Computed values

1. bare Ru(0001), surface Ru atom (bonded to 9 Ru, and to Hf and Br of the adsorbate; level with the adsorbate-free surface's top heavy atom; one of 4 alike) beside intact adsorbed HfBr4, coverage 0.99 per nm²: PBEsol ΔSCF on r2SCAN+rVV10 geometries (remark: its lab check passed, but had no case like this) Ru 3d5/2 binding energy (referenced to the Fermi level, calibrated to one measured line) 279.69 eV, Ru 3d5/2 binding energy shift relative to the substrate peak -0.30 eV
2. bare RuAl(110) surface, surface Ru atom (bonded to H, 6 Al and 4 Ru, and to C of the adsorbate; 0.1 Å above the adsorbate-free surface's top heavy atom; one of 2 alike) beside intact adsorbed Sn(NMe2)4, at a coverage of 1.00/nm²: PBEsol ΔSCF on r2SCAN+rVV10 geometries (remark: its lab check passed, but had no case like this; partly dissociated, with a bond stretched by over 18%; its calibration, in a metal, may not carry over; at best metastable, as a reacted form is lower) Ru 3d5/2 binding energy (referenced to the Fermi level, calibrated to one measured line) 278.74 eV